compound; space group; functional; calculated energy gap [eV]
monoclinic Sn₄TeSe₃; Pm, monoclinic; optB86b-vdW; 0.44
monoclinic SnBaO₂; P2₁/c, monoclinic; r2SCANh; 2.30